Calculated properties

We ran r2SCAN+SOC on the (11-20) surface of MoN2 in P-6m2 (14.4 Å film) and found that its electron work function is 3.22 eV.
When a (100) film of HfZrSn2S8 (about 12 Å thick) is calculated with HSE06, the calculated minimum vertical band gap is 1.319 eV.
We ran r2SCAN on a neutral native F interstitial in Mn2SrF6 in P-31m (cell size N_atoms = 27) and found that its M_tot per cell is 29 μ_B and its maximum atom-resolved spin moment is 4.445 μ_B.
When a sheet of TiZr2S4Se2 in Cm (2L) is calculated with rVV10, the ionization energy is 5.96 eV.
When Fe7MnB8 in Cm is calculated with PBEsol, the average bond length from Mn to its 7 closest atoms is 2.133 Å and the average bond length from Fe to its 7 closest atoms is 2.123 Å.
We ran PBEsol+DMFT on Al4Nb2Zr in I4/mmm and found that its maximum PM-phase persistent d-shell moment is 0.085 μ_B, its maximum equal-time d-shell moment is 1.750 μ_B and its quasiparticle mass enhancement is 1.060.
We ran optB88-vdW on the (110) facet of PtRh2V3 in P4/mmm (7.6 Å thick film) and found that its electron work function is 4.87 eV.
When the (110) surface of Sc5RuPd4 in P4/mmm (9.1 Å film) is calculated with PBEsol, the electron work function is 3.81 eV.
When P on the O site in alpha-cristobalite germania in P4_12_12 (sublattice concentration 1/16) is calculated with PBEsol, the substitution energy E_sub is 4.35 eV.
We ran TASK on a neutral Mo antisite on the S site (next to 1 Re and 2 Ti) in a sheet of ReMoTiS6 (cell size N_atoms = 27) and found that its density of states within about 0.4 eV of the Fermi energy is 0.116 states/eV per atom.
When Cu on the Ag site in InAgBa4 in P4/mmm (sublattice concentration 1/4) is calculated with HSE06, the density of states within about 0.4 eV of the Fermi energy is 0.923 states/eV per atom.
When the (11-20) facet of NiPtFe2 in R-3m (6.5 Å thick film) is calculated with HSE06, the magnetization M is 1.94 μB/atom.
When potassium trifluoroargentate(II) in Pnma is calculated with HSE06, the calculated VBM–CBM gap is 0.00 eV.
When the (100) facet of AlAuCa in P4/nmm (15.0 Å thick film) is calculated with HSE06, the calculated VBM–CBM gap is 0.00 eV.
We ran r2SCAN on Ga on the As site in Pt5ZrAs in P4/mmm (sublattice concentration 1/4) and found that its substitution energy E_sub is -1.42 eV.
When Sb on the Mn site in MnZnY2O6 in C2/m (sublattice concentration 1/4) is calculated with r2SCAN (remark: doubtful: two programs disagree under PBEsol), the substitution energy E_sub is 2.66 eV.
We ran PBEsol on Sn2Cu2Sr in P-1 and found that its V/N is 21.7 Å^3/atom.
When a sheet of InLiI4O12 in P-1 (2L) is calculated with rVV10, the ionization energy is 7.05 eV.
We ran PET-MAD-S 1.6 (machine-learned potential) on Al27Cu2Ni16 in R3m (far pair) and found that its pairwise interaction energy ΔE_int (positive = repulsive) is 0.023 eV.
When a neutral vacancy on the Mg sublattice in Zn2MgSr5 in Fmmm (cell size N_atoms = 32) is calculated with r2SCAN, the average displacement of first-nearest-neighbor atoms away from the defect site is 0.005 Å and the maximum host-atom displacement Δr_max is 0.195 Å.
When a sheet of Mo4S5Se2Te in Pm (2 layers) is calculated with HISS, the calculated minimum vertical band gap is 1.566 eV.
When the (100) surface of CuNiO2 in C2/m (12.1 Å film) is calculated with r2SCAN+SOC (remark: doubtful), the specific surface energy is 1.32 J/m^2.
When the (10-10) facet of Al2Mo3Ti3 in R32 (4.1 Å thick film) is calculated with PBEsol, the specific surface energy is 2.27 J/m^2.
We ran PBEsol on a neutral vacancy on the Zr sublattice (12-fold site) in Ni2Zr3Si4 in C2/m (cell size N_atoms = 27) and found that its density of states within about 0.4 eV of the Fermi energy is 0.497 states/eV per atom.
When Nb on the Hf site (12-fold site) in VHf6As2 in P31m (sublattice concentration 1/18) is calculated with PBEsol, the substitution energy E_sub is 0.01 eV.
We ran MEAM (force field) on CoFe7Mn2 in P1 and found that its GH is 77.03 GPa, its Young's modulus (Voigt–Reuss–Hill average) is 200.7 GPa, its Γ-point frequency of the computational cell's topmost phonon branch is 288.3 cm-1, its formation energy referenced to the C2/m phases of MnFe4 and MnCo4 is -26.87 meV per atom, its Poisson's ratio (Voigt–Reuss–Hill average) is 0.303 and its longitudinal sound speed in the polycrystalline material is 5.870 km/s.
When Ni3PdCo2 in C2/m is calculated with EAM (force field), the K0 is 171 GPa.
When the (001) surface of MgZrSn in P4/nmm (7.8 Å film) is calculated with HSE12, the density of states within about 0.2 eV of the Fermi energy is 0.407 states/eV per atom.
We ran HSE06 on YHOS in P21/m and found that its calculated max. energy gap near EF is 3.691 eV and its calculated HOMO-LUMO gap is 3.691 eV.
We ran HISS on a (110) film of Ti2CO (thickness ≈ 8 Å, Ni substituted for the outermost Ti) and found that its calculated VBM–CBM gap is 0.00 eV.
We ran r2SCAN on ordered Ga0.25Al0.75P0.5As0.5 in Amm2 and found that its average electron effective mass is 0.33 mₑ.
We ran r2SCAN on OsFrF6 in R-3 and found that its calculated VBM–CBM gap is 2.15 eV.